Within r2SCAN molecular dynamics, one impact of a neutral 6.8 eV Xe atom on clean Pt(111) (45° off normal, 0 K slab, initial line of flight 1.69 and 0.41 Å from two Pt atoms of the top layer, depth z positive into the slab from the outermost host atom) (remark: one trajectory, not a mean) is found to have a kinetic energy of the substrate at t = 109.1 fs of 0.60 eV, a kinetic energy of the substrate at t = 135.6 fs of 1.15 eV, a kinetic energy of the substrate at t = 187.1 fs of 0.88 eV, a kinetic energy of the substrate at t = 236.4 fs of 0.75 eV, a kinetic energy of the substrate at t = 285.7 fs of 0.95 eV and a kinetic energy of the substrate at t = 335.2 fs of 1.06 eV.

Within r2SCAN molecular dynamics, one impact of a neutral 15 eV He atom on clean W(100) (incident at 90° to the surface plane, undeflected path 0.55 and 1.49 Å from W atoms at the top and 1.5 Å below it, respectively, target temperature 0 K, depth increasing inward from the highest host atom) (remark: one trajectory, not a mean) is found to have a kinetic energy of the substrate at t = 0.5 fs of 0.00 eV, a kinetic energy of the substrate at t = 2.9 fs of 0.00 eV, a kinetic energy of the substrate at t = 5.3 fs of 0.00 eV, a kinetic energy of the substrate at t = 7.8 fs of 0.00 eV, a kinetic energy of the substrate at t = 11 fs of 0.26 eV and a kinetic energy of the substrate at t = 11.5 fs of 0.39 eV.